Within r²SCAN+rVV10, SnSe7 (space group No. 2) is found to have a formation energy of -0.1 eV/atom. Experiment gives MnS2 (hauerite, Pa-3) a formation enthalpy of -223.8 kJ/mol (298 K). MnS2 (space group No. 205) was studied in DFT (LDA), where its formation energy equals -0.6 eV/atom. Within DFT-r2SCAN, LiBeAl2Sb3 (space group No. 173) is found to have a formation energy of -0.3 eV/atom. GaMoTe2 (space group P-1) was studied in r²SCAN+rVV10, where its formation energy equals -0.3 eV/atom.